{"compound": "K2CdZnSb2", "space_group": "P-6m2", "method": "DFT (r2SCAN)", "volume per atom [Å^3/atom]": 33}
{"compound": "La4Os4Fe2O19", "space_group": "I222", "method": "PBE+U", "volume per atom [Å^3/atom]": 13}
{"compound": "orthorhombic Nb₂CSi", "space_group": "Pmmn, orthorhombic", "method": "DFT (PBE)", "volume per atom [Å^3/atom]": 14}
{"compound": "Nb3ZrN4", "space_group": "C2/m", "method": "DFT (PBEsol)", "volume per atom [Å^3/atom]": 11}